- WMoO6 (P4cc), P substituting for O (next to 1 W), 1 in 24: DFT (r2SCAN) (remark: doubtful: the moment doesn't fit the electron count, so bands are partly filled on this k-mesh) total spin moment ms of the cell 1.445 μB, largest on-site spin moment 0.678 μB
- trigonal BAl3P2As2 (P3m1, #156), neutral P vacancy (V_P) (next to 4 Al), periodic cell with 32 atoms: hybrid DFT (HSE06) (remark: doubtful) total spin moment ms of the cell 0.500 μB, largest on-site spin moment 0.040 μB
- W3MoS7Se (P3m1), Sb substituting for Se, 1 in 4: DFT (r2SCAN) (remark: doubtful: the moment doesn't fit the electron count, so bands are partly filled on this k-mesh) total spin moment ms of the cell 0.875 μB, largest on-site spin moment 0.118 μB
- monoclinic Mg2GeSiN4 (Pc, #7), In replacing Ge (In_Ge), 1 in every 4 substituted: DFT (PBEsol) total spin moment ms of the cell 0.999 μB, largest on-site spin moment 0.124 μB
- Mo2S3Se (P-3m1), I substituting for Se, 1 in 6: PBE+D3(BJ) (remark: doubtful) total spin moment ms of the cell 0.278 μB, largest on-site spin moment 0.056 μB
- rhombohedral RbCl (rubidium chloride) (R-3m, #166), S replacing Cl (S_Cl), (111)-oriented, in-plane biaxial strain of +1%, 1 of 16 sites doped: PBE+D3(BJ) total spin moment ms of the cell 1 μB, largest on-site spin moment 0.924 μB
- spinel Sn3N4 (Fd-3m), neutral Sn vacancy (6-fold site), 28-atom cell: DFT (PBE) total spin moment ms of the cell 4 μB, largest on-site spin moment 0.475 μB
- trigonal InGaN2 (indium gallium nitride) (P3m1, #156), C replacing N (C_N) (site 2 of 6), 1 in every 18 substituted: AM05 (remark: doubtful: the moment doesn't fit the electron count, so bands are partly filled on this k-mesh) total spin moment ms of the cell 0.746 μB, largest on-site spin moment 0.317 μB
- 6H-cadmium iodide (P3m1, #156), Se replacing I (Se_I) (site 3 of 6), 16.7% Se doping: r²SCAN+D3(BJ) total spin moment ms of the cell 1 μB, largest on-site spin moment 0.310 μB
- hexagonal KZnAs (potassium zinc arsenide) (P63/mmc, #194), neutral antisite As on the Zn sublattice (As_Zn), periodic cell with 24 atoms: DFT (PBEsol) (remark: doubtful: the moment doesn't fit the electron count, so bands are partly filled on this k-mesh) total spin moment ms of the cell 0.556 μB, largest on-site spin moment 0.109 μB
- B-niobium pentoxide (C2/c, #15), N replacing O (N_O) (next to 3 Nb), 1 in every 20 substituted: WC total spin moment ms of the cell 1 μB, largest on-site spin moment 0.636 μB
- triclinic HfSnGe2Si2N8 (P1, #1), neutral Ge vacancy (V_Ge) (site 1 of 2), periodic cell with 28 atoms: rSCAN total spin moment ms of the cell 2 μB, largest on-site spin moment 0.513 μB
- orthorhombic CuCrSnS4 (copper chromium tin sulfide) (Imma, #74), Hf replacing Sn (Hf_Sn), 1 in every 4 substituted: DFT (PBEsol) total spin moment ms of the cell 0.000 μB, largest on-site spin moment 2.479 μB
- trigonal InGa3Se3S (P3m1, #156), Sb replacing Se (Sb_Se) (site 3 of 3), 1 in every 12 substituted: PBE+D3(BJ) (remark: doubtful: the moment doesn't fit the electron count, so bands are partly filled on this k-mesh) total spin moment ms of the cell 0.556 μB, largest on-site spin moment 0.059 μB
- trigonal SnSi4C5 (P3m1, #156), neutral C interstitial (C_i), periodic cell with 30 atoms: DFT (PBEsol) total spin moment ms of the cell 2 μB, largest on-site spin moment 0.345 μB
- orthorhombic SiO2 (silica) (Ima2, #46), N replacing O (N_O) (site 3 of 3), 12.5% N doping: DFT (r2SCAN) total spin moment ms of the cell 1 μB, largest on-site spin moment 0.577 μB
- trigonal HgZnS2 (mercury zinc sulfide) (P3m1, #156), neutral Zn vacancy (V_Zn) (site 3 of 3), periodic cell with 36 atoms: DFT (PBE) (remark: doubtful) total spin moment ms of the cell 0.220 μB, largest on-site spin moment 0.034 μB
- monoclinic Ga2Al3P5 (gallium aluminum phosphide) (Cm, #8), neutral P vacancy (V_P) (site 4 of 5), periodic cell with 30 atoms: DFT (r2SCAN) total spin moment ms of the cell 0.998 μB, largest on-site spin moment 0.218 μB
- monoclinic GeSi2N4 (P21/m, #11), neutral Si vacancy (V_Si) (site 1 of 2), periodic cell with 28 atoms: DFT (PBE) (remark: doubtful: the moment doesn't fit the electron count, so bands are partly filled on this k-mesh) total spin moment ms of the cell 2.916 μB, largest on-site spin moment 0.659 μB
- rhombohedral In3AlP2As2 (R3m, #160), Ge replacing As (Ge_As) (next to 3 Al and 1 In), 12.5% Ge doping: DFT (PBE) (remark: doubtful) total spin moment ms of the cell 0.347 μB, largest on-site spin moment 0.040 μB
- InGa2Al3N6 (P3m1), neutral Al vacancy (site 3 of 3), 36-atom cell: DFT (PBE) (remark: doubtful) total spin moment ms of the cell 2.965 μB
- cubic perovskite rubidium magnesium hydride, Ba replacing Rb (Ba_Rb), 1 in every 8 substituted: PBE+D3 (remark: doubtful) total spin moment ms of the cell 0.407 μB, largest on-site spin moment 0.008 μB
- cubic Na4BrCl3 (Pm-3m, #221), Te replacing Cl (Te_Cl), 1 in every 12 substituted: DFT (LDA) total spin moment ms of the cell 0.999 μB, largest on-site spin moment 0.397 μB
- rhombohedral NaLiNb2O6 (sodium lithium niobium oxide) (R3, #146), N replacing O (N_O) (3-fold site), 16.7% N doping: AM05 total spin moment ms of the cell 1 μB, largest on-site spin moment 0.558 μB